Na2GeBr4 (Cmmm, No. 65) by RPA@r2SCAN → formation energy -1.35 eV atom⁻¹
Sr3CaN4H2 (P1, No. 1) by r2SCAN+SOC (remark: doubtful: it includes the strain energy of another functional's geometry) → formation energy -0.66 eV atom⁻¹
WRu3 (Pm-3m, No. 221) by DFT-r2SCAN → formation energy -0.02 eV atom⁻¹
Sr4SbBiO (I4mm) by SevenNet-0 (machine-learned potential) → formation energy -1.54 eV atom⁻¹
wurtzite ZnTe (P63mc) by RPA@r2SCAN → formation energy -0.62 eV atom⁻¹ [measured: ZnTe (F-43m): formation enthalpy = -117.57 kJ/mol]
Sc3Sb2 (R-3m) by DFT (LDA) → formation energy -0.71 eV atom⁻¹
Sc2MoAl3 (R-3m, No. 166) by rMS-RPBEl → formation energy -0.41 eV atom⁻¹
A15 V3Au (Pm-3n) by MACE-MPA-0 (machine-learned potential) → formation energy -0.04 eV atom⁻¹
Fr2AsOCl3F2 (Cm) by DFT-PBEsol → formation energy -1.68 eV atom⁻¹
CrFeCoSn (F-43m, No. 216) by DFT-r2SCAN (remark: doubtful: the cells may be in different spin or electronic states, so their differences needn't come from the stated change) → formation energy 0.22 eV atom⁻¹
RuCoNiAl3 (P4mm) by DFT-PBEsol → formation energy -0.65 eV atom⁻¹
Hg3SbAs2P3 (P31m, No. 157) by HSE06+D3(BJ) → formation energy 0.13 eV atom⁻¹
V3B2 (P4/mbm, No. 127) by DFT-HSE06 → formation energy -0.89 eV atom⁻¹ [measured: formation enthalpy = -303.76 kJ/mol (298 K)]
NaAlPH (P63mc) by DFT-r2SCAN → formation energy -0.60 eV atom⁻¹
SrCa3Ge2O8 (Pm, No. 6) by r2SCAN+rVV10 → formation energy -2.69 eV atom⁻¹
Lu4SnC2P (P-6m2, No. 187) by PET-OMat-S (machine-learned potential) → formation energy -0.75 eV atom⁻¹
RbCdIrIBr3Cl2 (P1, No. 1) by DFT-r2SCAN → formation energy -1.12 eV atom⁻¹
Zr2TiS2Se4 (P3m1, No. 156) by rVV10 → formation energy -1.34 eV atom⁻¹
Ag2InGaSeTe3 (P1, No. 1) by DFT-HSE06 → formation energy -0.44 eV atom⁻¹
CuAgAl2Se2Te2 (P1) by DFT-PBEsol → formation energy -0.42 eV atom⁻¹
BaZnAg3 (I4mm, No. 107) by DFT-PBEsol → formation energy -0.16 eV atom⁻¹
YAl3N4 (I-42m, No. 121) by DFT-PBEsol → formation energy -1.34 eV atom⁻¹
LiBaF3 (Pm-3m) by DFT (LDA) (remark: doubtful: it includes the strain energy of another functional's geometry) → formation energy -3.74 eV atom⁻¹
SrCaZn (P4/nmm, No. 129) by mBEEF → formation energy -0.09 eV atom⁻¹